{"formula": "CaAg5In", "sg": "Pnma", "case": "(101) slab", "xc": "r²SCAN", "surface formation energy [J m⁻²]": 0.90}
{"formula": "LaGaTeO6", "sg": "P-31c", "xc": "r2SCAN+rVV10", "formation energy [eV/atom]": -2.30}
{"formula": "Ca5P8", "sg": "C2/m", "xc": "HSE06", "theoretical energy band gap [eV]": 1.88}
{"formula": "In36IrTe18Se17", "sg": "P3m1", "xc": "r2SCAN+rVV10", "modulus of elasticity in shear [GPa]": 16, "elastic modulus (E) [GPa]": 41}
{"formula": "Ba4Bi2O", "sg": "I4/mmm", "xc": "HSE06", "theoretical E_g (direct) [eV]": 1.06, "theoretical E_gap with SO coupling [eV]": 0.48}
{"formula": "BaCoSiO4", "sg": "P63", "xc": "HSE06", "theoretical E_g (direct) [eV]": 4.44}
{"formula": "LiAu3Ga3", "sg": "R-3", "case": "(3-1-21) slab", "xc": "r²SCAN", "E_vac − E_F [eV]": 3.93}
{"formula": "HfCu4Al8", "sg": "I4/mmm", "xc": "r²SCAN", "volume per atom [A^3/atom]": 14.4}
{"formula": "HfNi4P2", "sg": "P42/mnm", "case": "non-spin-polarized", "xc": "r²SCAN", "volume per atom [A^3/atom]": 11.9}
{"formula": "Li2Rh2C", "sg": "P4/mmm", "xc": "r2SCAN+rVV10, for its lowest face", "surface formation energy per unit area [J m⁻²]": 1.04, "WF [eV]": 2.02}
{"formula": "orthorhombic MnAl6", "xc": "r²SCAN", "volume per atom [A^3/atom]": 15.1}
{"formula": "Zr5Ga3", "sg": "P63/mcm", "xc": "r2SCAN+rVV10", "maximum local magnetic moment [Bohr magnetons]": 0.24, "μ_0M [T]": 0.08, "abs(P(E_F)) [%]": 13, "FM stabilisation energy against the most favourable competing order [meV per magnetic atom]": 5}